{"formula": "tetragonal (P42/nmc) Hf0.5Zr0.5O2 with Ca on 3.12% of the cation sites and W on 3.12% of the cation sites", "case": "stress-free, one quasi-random Hf15Zr15CaWO64 cell", "xc": "r²SCAN+rVV10", "effective coordination number of W": 4.2, "mean bond length of W [Å]": 1.828, "effective coordination number of O": 3.2, "mean bond length of O [Å]": 2.128}